Calculated properties

Within r²SCAN, a neutral O interstitial (O_i) in Ti2HfC3 in P-3m1 (24-atom simulation cell) is found to have an electronic density of states near the Fermi level (within about 0.4 eV) of 0.148 states/eV per atom.
MgGeN2 (11-20) in R-3m (4.4 Å slab) was studied in PBE (remark: doubtful: it includes the strain energy of another functional's geometry), where its E_surf equals 2.15 J/m².
A sheet of MgZnI4 in P2/m (1 layer) was studied in r2SCAN+D3(BJ), where its cleavage energy E_cl equals 0.20 J/m².
Cd3MgSSe3 (11-20) in R3m (4.2 Å slab) was studied in SevenNet-l3i5 (machine-learned potential), where its E_surf equals 0.27 J/m².
ordered In0.5Al0.5Bi in R-3m was studied in PBE, where its formation enthalpy equals 0.12 eV per atom.
Within HSE06@PBE, 2H-MoS2 in P6_3/mmc (biaxially strained by +0.75% in the (0001) plane) is found to have a calculated largest E_g near the Fermi energy of 1.266 eV and a calculated ε(lowest unoccupied) − ε(highest occupied) of 1.266 eV.
Within PBEsol, a neutral vacancy on the Se sublattice (v_Se) (site 1 of 4) in VZrSe4 in Pc (24-atom supercell, referenced to the pure elements) is found to have a ΔE_f of 1.66 eV.
PdPtSi2 in Pmn2_1 was studied in PBEsol (remark: doubtful: it includes the strain energy of another functional's geometry), where its formation enthalpy equals -0.67 eV per atom.
Within PET-OMAD-S (machine-learned potential), a neutral vacancy on the Ti sublattice (V_Ti) in Ti2ZrHf3N6 in P-1 (24-atom supercell, referenced to the pure elements) is found to have a ΔE_f of 3.06 eV.
Within r²SCAN, Mo3TiC4 in P-6m2 (remark: doubtful: it includes the strain energy of another functional's geometry) is found to have a formation enthalpy of -0.11 eV per atom.
WReO6 in P4/mmm was studied in PBE, where its electronic density of states near the Fermi level (within about 0.4 eV) equals 0.173 states/eV per atom.
Within MACE-MPA-0 (machine-learned potential), ordered PbSe0.5Te0.5 in R-3m is found to have a volume of 32.8 Å³ per atom.